cleavage of adsorbed SiH$_3$OC(CF$_3$)(CHC(CF$_3$)(O)) into surface-bound hexafluoroacetylacetonate and SiH$_3$ on the (111) face of iridium, hfac: hexafluoroacetylacetonate by harmonic transition-state theory on rev-vdW-DF2 (remark: this method missed its lab check on barriers; the path may rise further; it probably has a faster way to split; only an estimate, as no saddle converged; further bonds break past the saddle) -> log10 of the forward rate constant in s⁻¹ (200 °C) 10.6, log10 of the forward rate constant in s⁻¹ (300 °C) 10.9, log10 of the forward rate constant in s⁻¹ (400 °C) 11.1, log10 of the backward rate constant in s⁻¹ (300 °C, per site at unit coverages) -5.2, log10 of the reaction probability per collision from the gas (300 °C) -5.4
SiMe4 adsorbed on bare hexagonal La2O3(0001), not dissociated, surface concentration 0.83E14 cm-2 by rev-vdW-DF2//r2SCAN+rVV10 (remark: not checked against measurements) -> adsorption energy (negative if bound) -0.38 eV